First-principles data

We ran DFT (r2SCAN) on hydrogen at an interstitial site adjacent to a substitutional calcium impurity at the aluminum site in wurtzite aluminum nitride (P6$_3$mc, No. 186) (charge +1, C1 symmetry, local vibrational mode: the 3rd highest of 3, a bend or wag of H across its bond to N) and found that its mode kinetic energy fraction on the defect H is 0.85, its mode kinetic energy fraction on N at 1.02 Å from the defect's H is 0.03 and its angle between the c axis and the displacement of the defect H atom is 90 degrees.
We ran ωB97M-V//ωB97X-D3(BJ) on the gas-phase ligand exchange Ti(CH3)2Cp2 + Zn(C2H5)2 → Ti(C2H5)(CH3)Cp2 + Zn(C2H5)(CH3) (remark: not checked against measurements) and found that its Δ‡H at 298 K (singlet PES, referenced to separated reactants) is 92.5 kJ mol⁻¹.
We ran r2SCAN on r2SCAN+rVV10 geometries on a surface W atom (bonded to 10 W, and to F of the adsorbate; 1.2 Å below the adsorbate-free surface's top heavy atom) beside reacted MoF6 (split into F5Mo (on O and W) and F (on W)) on W(110), with half a layer of O in threefold hollows (2×1) (coverage 0.88 per nm²) (remark: other products may be lower) and found that its Bader charge on W in the ground state is 0.37 e and its Bader charge on W in the core-hole state, including the charge of the hole is -0.18 e.
When a free-standing (0001) film of 6 cation layers cut from wurtzite (P63mc) ZnO (2×2 cell, with 1 × (F⁻ added on the positive face and H⁺ added on the negative face) per 36 Å² cell) is calculated with r2SCAN+rVV10 (remark: not checked against measurements; unsure, as the film's gap is nearly or fully closed in r2SCAN+rVV10; sensitive to the arrangement of H), the difference in vacuum energy level, positively poled face minus negatively poled face is -2.43 eV.
When C on Si's site near the interface of nitrided SiO2 on the polar faces of 4H-SiC (1.1 Å into the 4H-SiC from interface 2, the C face, (000-1), of 4H-SiC against nitrided SiO2, at a site bonded to 2 C + 2 N) is calculated with DFT (r2SCAN) (remark: one site in one model; includes a wider rearrangement of the stack; its rebonding leaves an atom further out short of a bond; not converged with the cell's size; the same calculation in HSE06 missed its lab check), the +2/+1 trap level above the valence band edge of 4H-SiC is 0.44 eV.
When hydrogen at an interstitial site adjacent to a substitutional silver atom in silicon-I (charge 0, spin 1, about C3v symmetry, nucleus: Si with 4 Si at 2.35 to 2.36 Å, 5.8 Å from the atom with the most spin, mean of 6 alike) is calculated with hybrid DFT (HSE06) (remark: not fully relaxed), the Voronoi atomic spin population ρ is 0.014 electrons, the spin-up minus spin-down s occupation in the atom's PAW sphere is 0.001 electrons and the spin-up minus spin-down p occupation in the atom's PAW sphere is 0.006 electrons.
We ran r2SCAN+rVV10 with HSE06 band edges on a substitutional hafnium impurity at the bismuth site in rhombohedral bismuth(III) telluride (R$\bar{3}$m, No. 166) (optimal growth conditions for doping, Hf at -2.04 eV and Bi at 0 eV on a chemical-potential scale where the pure elements are 0) (remark: not checked against measurements) and found that its defect formation energy at the valence band maximum (q = +1) is -0.11 eV and its formation energy ΔE$_f$ with the Fermi level at the center of the bandgap is 0.32 eV.
We ran ωB97M-V//ωB97X-D3(BJ) on the gas-phase dissociative electron attachment e⁻ + IrCp(vtms)(CO) → Ir(vtms)(CO)⁻ + Cp (vtms: vinyltrimethylsilane) (remark: not checked against measurements) and found that its thermochemical threshold at 0 K is 2.38 eV.
We ran ωB97M-V/SMD//B3LYP-D4 on H2O (assisted by NH$_3$) + Si(NH$_2$)F$_2$-NHSiH$_3$ (nitride cluster model) in water, fourth transition state of Si-N bond cleavage (3 further explicit waters, etchant at 1 mol/L, associative path; at this point: H transfer) and found that its Wiberg index of the scissile Si–N bond to the leaving group is 0.59, its IAO net charge q(Si) of the central atom is 1.85 e and its net atomic charge of the leaving N from IAO population analysis is -1.17 e.
When the intermediate in the aqueous cleavage of the Si-N bond of SiH(OH)2-NHSiH3 (a cluster model of silicon nitride) by two HF (3 further explicit waters, etchant at 1 mol/L, its parts already together, associative path; at this point: adduct) is calculated with ωB97M-V/SMD//B3LYP-D4, the Wiberg index of the scissile Si–N bond to the leaving group is 0.37, the IAO net charge q(Si) of the central atom is 1.65 e, the net atomic charge of the leaving N from IAO population analysis is -0.95 e and the new-bond Si–F Wiberg index is 0.52.
When an O vacancy near the interface of amorphous ZrO2 on amorphous Al2O3 (2.0 Å into the amorphous ZrO2 from interface 1, at a site bonded to 3 Zr) is calculated with DFT (r2SCAN) (remark: one site in one model; shallow levels aren't counted; the defect moves or rebonds away from this site; a lower structure may be missing), the preferred charge state for a Fermi level at the valence band top of amorphous ZrO$_2$ is 2 e and the q at E$_F$ = E$_{CBM}$ of amorphous ZrO$_2$ is -1 e.
When the reaction Mo(CH2CHCH2)Cp(CO)2* → Mo(CH2CHCH2)Cp(CO)* + CO* on Mo(321) precovered with 1.8 (Cp) per nm² (1.67 nm² cell) is calculated with harmonic transition-state theory on r2SCAN+rVV10//rev-vdW-DF2 (remark: the same calculation in rev-vdW-DF2 missed its lab check on clean surfaces' barriers; may be too fast, as any rise to the separated fragments isn't counted), the log10 of the reactive sticking probability at 300 °C, assuming no blocking by the layer is 0.0.
When a substitutional yttrium impurity at the hafnium site adjacent to a substitutional carbon impurity at the oxygen site in baddeleyite-type hafnia (charge 0, spin 1/2, on the O site with 3 Hf at a mean 2.08 Å, about C1 symmetry, nucleus: Hf with 7 O at 2.04 to 2.24 Å, 3.15 Å from the atom with the most spin) is calculated with hybrid DFT (HSE06) (remark: the isotropic part lacks core polarization), the isotropic component of the ¹⁷⁷Hf hyperfine tensor is 23.8 MHz and the dipolar ¹⁷⁷Hf hyperfine coupling constant T (A∥ = a$_{iso}$ + 2T) is 1.65 MHz.
When the recoil ejection of H from the surface of (0001)-oriented 4H-SiC surface bearing one H per top Si atom (outermost H atom with 1 H-Si bond to the surface, recoil along the outward surface normal, 0.98 nm² cell, 0 K) is calculated with DFT (r2SCAN), the pre-recoil H–Si bond distance between the kicked species and the surface is 1.49 Å and the net Bader charge of the kicked hydrogen atom prior to recoil is -0.64 e.
We ran r2SCAN+rVV10//rev-vdW-DF2 on CHCHC(CC)CC* → CCHC(CC)CC* + H* on Al/Ru-terminated RuAl(110) (remark: the same calculation in rev-vdW-DF2 missed its lab check; the slab's lower magnetic state isn't used) and found that its reaction barrier measured from the adsorbed reactant is 0.44 eV.
When amorphous Ru$_{70}$Ta$_{30}$ with one Ru atom replaced by Re (mean value over the sites sampled) is calculated with PBEsol on r2SCAN geometries (remark: the same calculation in r2SCAN missed its lab check; a learned potential made the glass; sites were chosen for an easy hop of the host's atom), the vacancy-hop activation energy relative to Ru self-diffusion (migration barrier difference minus binding energy) is 0.02 eV.